Q: What does rigid-ion Morse (force field) give for lithium niobate-type ZnGeO3?
A: The volume is 9.4 Å³ per atom.

Task: estimate the HSE result for KTlSe2 (I4/mcm, #140).
Answer: volume 30.1 Å³ per atom